First-principles data

monoclinic HfO₂, Ti-for-Hf substitution neighboring a S-for-O substitution, charge +1, spin 1/2, on the O site with 3 Hf at a mean 2.08 Å, about C1 symmetry, nucleus: O with 4 Hf at 2.15 to 2.26 Å, 2.89 Å from the atom with the most spin
functional: HSE
remark: this charge is never the stable one
smallest-magnitude principal value of the ¹⁷O hyperfine tensor: -6.28 MHz
¹⁷O principal hyperfine coupling constant (middle by magnitude): -6.30 MHz
principal component of A(¹⁷O) with the largest absolute value: -23.5 MHz
core-polarization contribution to the ¹⁷O isotropic hyperfine coupling constant: 4.62 MHz

baddeleyite (ZrO₂), O vacancy defect neighboring a Si-for-Zr substitution, charge -1, spin 1/2, on the O site with 3 Zr at a mean 2.09 Å, about C1 symmetry, nucleus: O with 3 Zr at 2.06 to 2.12 Å, 2.89 Å from the atom with the most spin
functional: HSE
smallest-magnitude principal value of the ¹⁷O hyperfine tensor: -28.4 MHz
¹⁷O principal hyperfine coupling constant (middle by magnitude): -28.5 MHz
principal component of A(¹⁷O) with the largest absolute value: -38.1 MHz
core-polarization contribution to the ¹⁷O isotropic hyperfine coupling constant: 2.02 MHz

α-Al2O3 in R-3c, Cd on Al's site, charge 0, spin 1/2, about C1 symmetry, nucleus: O with 3 Al at 1.87 to 2.01 Å and 1 Cd at 2.18 Å, with the most spin
functional: HSE
smallest-magnitude principal value of the ¹⁷O hyperfine tensor: 9.50 MHz
¹⁷O principal hyperfine coupling constant (middle by magnitude): 9.67 MHz
principal component of A(¹⁷O) with the largest absolute value: -141 MHz
core-polarization contribution to the ¹⁷O isotropic hyperfine coupling constant: 42.5 MHz

low quartz (SiO₂), Na in an interstitial position neighboring a Zr-for-Si substitution, charge 0, spin 1/2, about C1 symmetry, nucleus: O with 1 Si at 1.58 Å, 1 Zr at 2.06 Å and 1 Na at 2.14 Å, 2.06 Å from the atom with the most spin
functional: HSE
remark: this charge is never the stable one
smallest-magnitude principal value of the ¹⁷O hyperfine tensor: -5.40 MHz
¹⁷O principal hyperfine coupling constant (middle by magnitude): -6.61 MHz
principal component of A(¹⁷O) with the largest absolute value: -15.3 MHz
core-polarization contribution to the ¹⁷O isotropic hyperfine coupling constant: 1.57 MHz